First-principles data

HgCd2AsI3 in Pm, no. 6 was studied in DFT (r2SCAN), where its heat of formation equals -0.57 eV per atom.
Ag2PdF6 in P-31m, no. 162 was studied in r2SCAN+rVV10 (remark: doubtful: it includes the strain energy of another functional's geometry), where its heat of formation equals -1.46 eV per atom.